First-principles data

1. rhombohedral YScO3 (R3c, no. 161): MACE-MPA-0 (machine-learned potential) E_f -3.67 eV/atom
2. rhombohedral CdHg2ZnS4 (R3m, no. 160): r²SCAN E_f -0.54 eV/atom
3. monoclinic Sr4Br7Cl (Pm, no. 6): HSE06 E_f -2.42 eV/atom
4. trigonal Ga2Al2AsSb3 (P3m1, no. 156): PET-OMat-S (machine-learned potential) E_f -0.16 eV/atom
5. monoclinic In2SiGeS6 (Cm, no. 8): optB86b-vdW (remark: doubtful: it includes the strain energy of another functional's geometry) E_f -0.57 eV/atom
6. monoclinic AlInF4 (C2/c, no. 15): PET-MAD-S 1.6 (machine-learned potential) E_f -3.20 eV/atom
7. monoclinic Ca3NF3 (P21/m, no. 11): PET-MAD-S 1.6 (machine-learned potential) E_f -3.12 eV/atom
8. hexagonal Ta4SiC2As (P-6m2, no. 187): vdW-DF2 E_f -0.40 eV/atom